Calculated properties

- otherwise clean Si(001)-2×1 with one C atom at the nearest like top-layer site not bonded to the site, reaction SiH2* → SiH* + H* (decomposition of an adsorbed fragment; the group's H moves to a surface Si atom that is bonded to its site) bridging neighbouring atoms of two dimers in one row (Si and Si), A = 2.36 nm² per surface cell: r²SCAN+rVV10 (remark: a state with two lone dangling bonds may have a lower, spin-polarized form) length of the newly formed H-Si bond in the product 1.49 Å